With r2SCAN, we obtain for Cr₂AlSi₃ (P4mm) a bulk resistivity times mean free path along the axis where the product is largest of 41.7 ×10⁻¹⁶ Ω m² and a transport spin polarization of -98 %.
With r2SCAN+U, we obtain for NaMn3V4O12 (C2/m) a bulk resistivity times mean free path along the axis where the product is largest of 309 ×10⁻¹⁶ Ω m² and a transport spin polarization of 100 %.
Calculations on Mg₃RhPd₂Ga₃ (P6̄2m) with r2SCAN yield a bulk resistivity times mean free path along the axis where the product is largest of 14.4 ×10⁻¹⁶ Ω m².
With r2SCAN, we obtain for CaPtAuIn₂ (P4/nmm) a bulk resistivity times mean free path along the axis where the product is largest of 25.1 ×10⁻¹⁶ Ω m².
With r2SCAN, we obtain for Sr13Mg2 (P-1) a bulk resistivity times mean free path along the axis where the product is largest of 82.0 ×10⁻¹⁶ Ω m² and a transport spin polarization of -18 %.
With r2SCAN, we obtain for VCuZn₆ (P4/mmm) a bulk resistivity times mean free path along the axis where the product is largest of 18.0 ×10⁻¹⁶ Ω m².
With r2SCAN, we obtain for Sc₂Zn₆Si₃ (P6̄2m) a bulk resistivity times mean free path along the axis where the product is largest of 46.5 ×10⁻¹⁶ Ω m².
With r2SCAN, we obtain for BaCaCu₂As₂ (P3̄m1) a bulk resistivity times mean free path along the axis where the product is largest of 484 ×10⁻¹⁶ Ω m².
With r2SCAN, we obtain for Ti₄MnPd₃ (P4/mmm) a bulk resistivity times mean free path along the axis where the product is largest of 57.7 ×10⁻¹⁶ Ω m².
With r2SCAN, we obtain for NiAuZn (I4mm) a bulk resistivity times mean free path along the axis where the product is largest of 10.4 ×10⁻¹⁶ Ω m².
Calculations on La₃NiGa₃ (C2/m) with r2SCAN yield a bulk resistivity times mean free path along the axis where the product is largest of 33.2 ×10⁻¹⁶ Ω m².
Calculations on Ta₂V₃W₆ (C2/m) with r2SCAN yield a bulk resistivity times mean free path along the axis where the product is largest of 11.1 ×10⁻¹⁶ Ω m² and a transport spin polarization of 9 %.
With r2SCAN, we obtain for Ti8C4Bi (C2/m) a bulk resistivity times mean free path along the axis where the product is largest of 38.6 ×10⁻¹⁶ Ω m².
With r2SCAN, we obtain for BaMgZn₂Al (I4mm) a bulk resistivity times mean free path along the axis where the product is largest of 18.1 ×10⁻¹⁶ Ω m².
With r2SCAN, we obtain for La₂Pd₄SnSi₃ (P4̄m2) a bulk resistivity times mean free path along the axis where the product is largest of 24.4 ×10⁻¹⁶ Ω m².
Calculations on Sr2Ir2Sn (C2/c) with r2SCAN yield a bulk resistivity times mean free path along the axis where the product is largest of 122 ×10⁻¹⁶ Ω m².
Calculations on Sr₃Pd₂Sn₃ (C2/m) with r2SCAN yield a bulk resistivity times mean free path along the axis where the product is largest of 37.2 ×10⁻¹⁶ Ω m².
With r2SCAN, we obtain for Ca₄RhIr (C2/c) a bulk resistivity times mean free path along the axis where the product is largest of 41.7 ×10⁻¹⁶ Ω m².
With r2SCAN, we obtain for Sr₂IrPt₃Ga₄ (P4̄m2) a bulk resistivity times mean free path along the axis where the product is largest of 31.4 ×10⁻¹⁶ Ω m².
With r2SCAN, we obtain for BaAgIn₂ (R3m) a bulk resistivity times mean free path along the axis where the product is largest of 28.6 ×10⁻¹⁶ Ω m².
With r2SCAN, we obtain for ordered Mg₁.₅Zn₃.₅Au₂ (C2/m) a bulk resistivity times mean free path along the axis where the product is largest of 18.7 ×10⁻¹⁶ Ω m².
With r2SCAN, we obtain for Mn₂FeNi (I4̄m2) a bulk resistivity times mean free path along the axis where the product is largest of 12.7 ×10⁻¹⁶ Ω m² and a transport spin polarization of 1 %.
Calculations on Sc₂PdZn₁₆ (R3m) with r2SCAN yield a bulk resistivity times mean free path along the axis where the product is largest of 21.5 ×10⁻¹⁶ Ω m².
With r2SCAN, we obtain for YCu5Al7 (Imm2) a bulk resistivity times mean free path along the axis where the product is largest of 23.5 ×10⁻¹⁶ Ω m².